We ran TPSS on the neutral Sn vacancy (VSn) in SnPdS (P213) (24-atom supercell, referenced to the pure elements) and found that its formation energy is 3.05 eV.

We ran SOGGA on a neutral Sr self-interstitial (Sr_i) in SrLi2Se2 (P-3m1) (30-atom supercell, referenced to the pure elements) and found that its formation energy is 2.28 eV.

We ran PET-OMAD-S (machine-learned potential) on a neutral In-on-La antisite defect (InLa) in In3RhLa3Si2 (P31m) (27-atom supercell, referenced to the pure elements) and found that its formation energy is 1.89 eV.

We ran PBEsol on the neutral Nb vacancy (VNb) (site 6 of 6) in Nb4AsP3 (Pmm2) (32-atom supercell, referenced to the pure elements) and found that its formation energy is 4.75 eV.

When the neutral Te vacancy (VTe) in Cd8S5SeTe2 (Pmm2) (32-atom supercell, referenced to the pure elements) is calculated with HSE06 (remark: doubtful: it includes the strain energy of another functional's geometry), the formation energy is 2.79 eV.

When a neutral Ni-on-Pt antisite in WPtNi2 (I-4m2) (36-atom cell, from the pure elements) is calculated with PET-OMat-S (machine-learned potential), the formation energy is 0.57 eV.

We ran r2SCAN+SOC on the neutral Cu vacancy (VCu) (site 2 of 3) in Bi8Cu3La4 (P-4m2) (30-atom supercell, referenced to the pure elements) (remark: doubtful: it includes the strain energy of another functional's geometry) and found that its formation energy is -0.34 eV.

When the neutral Zn vacancy (VZn) (site 2 of 3) in Zn3CdMg3O7 (Cm) (28-atom supercell, referenced to the pure elements) is calculated with PBEsol, the formation energy is 5.83 eV.

We ran r2SCAN on a neutral O interstitial in CsCu4S3 (P4/mmm) (32-atom cell, from the pure elements) and found that its formation energy is -0.91 eV.

We ran PBEsol on the neutral Cu vacancy (VCu) (site 1 of 2) in Cu2Nb (P63/mmc) (supercell of 36 atoms, under copper-rich conditions) and found that its formation energy is 1.60 eV.

When a neutral Te-on-Se antisite in Bi3Te2Se (P-3m1) (36-atom cell, from the pure elements) is calculated with LDA (remark: doubtful: it includes the strain energy of another functional's geometry), the formation energy is 0.33 eV.

When the neutral Na vacancy (VNa) (site 1 of 2) in MnPbNa2Cl6 (R3) (30-atom supercell, referenced to the pure elements) is calculated with HSE06, the formation energy is 4.22 eV.

We ran rVV10 on a neutral Nb vacancy in NbWS3Se (Pm) (36-atom cell, from the pure elements) and found that its formation energy is 5.92 eV.

When neutral He at an interstitial site (He_i) in Cd2YbSb2 (P-3m1) (30-atom supercell, referenced to the pure elements) is calculated with r2SCAN, the formation energy is 0.40 eV.

When neutral He at an interstitial site (He_i) in ZrSc4O (P-1) (36-atom supercell, referenced to the pure elements) is calculated with r2SCAN, the formation energy is 2.04 eV.

When the neutral C vacancy (VC) (next to 6 Mo) in Al2Mo3NbC2 (P3m1) (32-atom supercell, referenced to the pure elements) is calculated with PBEsol, the formation energy is 0.41 eV.

We ran r2SCAN on a neutral Mg vacancy (next to 4 S) in Mg2Zn2S3Se (Pm) (32-atom cell, from the pure elements) and found that its formation energy is 6.38 eV.

We ran PET-MAD-S 1.6 (machine-learned potential) on a neutral Ti-on-Pd antisite in Ti2Pt3Pd3 (P63/mmc) (48-atom cell, from the pure elements) and found that its formation energy is -0.29 eV.

We ran HSE06 on the neutral Nb vacancy (VNb) (15-fold site) in GaNb3C (Cmcm) (30-atom supercell, referenced to the pure elements) (remark: doubtful: it includes the strain energy of another functional's geometry) and found that its formation energy is 4.17 eV.

We ran r2SCAN on the neutral Cr vacancy (VCr) (next to 4 Cr and 8 Ni) in Ni5Cr3 (Cmmm) (supercell of 32 atoms, under nickel-rich conditions) (remark: doubtful) and found that its formation energy is 2.63 eV.

When the neutral Fr vacancy (VFr) in WFr2F6 (Fm-3m) (36-atom supercell, referenced to the pure elements) is calculated with r2SCAN, the formation energy is 1.86 eV.

We ran r2SCAN+D3(BJ) on a neutral Se-on-C antisite in a sheet of Ta3CSe3 (28-atom cell, from the pure elements) and found that its formation energy is 2.73 eV.

When a neutral S vacancy (next to 1 Nb and 2 Sn) in NbMoSn2S8 (Pmm2) (24-atom cell, from the pure elements) is calculated with rVV10, the formation energy is -0.29 eV.

We ran r2SCAN+D3(BJ) on neutral F at an interstitial site (F_i) in SnPt3SeS7 (Cm) (24-atom supercell, referenced to the pure elements) and found that its formation energy is -0.60 eV.